Simulation summary

Nb4AgSnC2 (P-6m2, no. 187), (11-20) surface, slab thickness = 7.9 Å; TM; WF: 3.8 eV
Zr3Fe2Au, slab model of the (101) surface, roughly 9 angstroms thick, using the ordered phase's crystallographic axes, outermost iron atoms replaced by ruthenium; PBEsol; WF: 3.8 eV
Nb2Sn (I4/mmm), (001) surface, 9.1 Å film; MVS (remark: doubtful); WF: 3.3 eV
HfGeTe (P4/nmm, no. 129), (100) surface, slab thickness = 9.6 Å; r2SCAN; WF: 4.5 eV
Ti4In3 (P63/m, no. 176), (0001) surface, slab thickness = 11.8 Å; r2SCAN; WF: 4.3 eV
LaCo2Ga5 (Immm, no. 71), (100) surface, slab thickness = 7.9 Å; HSE06; WF: 4.4 eV
NbTi2C3 (P-3m1, no. 164), (10-10) surface, slab thickness = 8.0 Å; r2SCAN; WF: 4.0 eV
TaW2B4 (Immm), (100) surface, 7.7 Å film; PBEsol; WF: 4.6 eV
Zr2ZnIn (P4/mmm), (110) surface, 8.6 Å film; r2SCAN+D3(BJ); WF: 3.8 eV
TiPd2Zn3 (P4mm, no. 99), (110) surface, slab thickness = 9.0 Å; r2SCAN; WF: 4.5 eV
Cu3AsSe4 (Pmn21, no. 31), (110) surface, slab thickness = 10.1 Å; r2SCAN; WF: 5.5 eV
WGeAs (C2/m, no. 12), (110) surface, slab thickness = 12.1 Å; optB88-vdW; WF: 5.0 eV
ZnSn2Bi (R3m, no. 160), (11-20) surface, slab thickness = 6.5 Å; r2SCAN; WF: 4.3 eV
V2CoPd (P4/mmm), (110) surface, 7.4 Å film; PBEsol; WF: 4.4 eV
ScZr2Ni2 (P4/mbm, no. 127), (100) surface, slab thickness = 7.3 Å; LDA; WF: 4.0 eV
Ta2Fe3Co (P63/mmc, no. 194), (10-10) surface, slab thickness = 12.2 Å; PBEsol; WF: 4.4 eV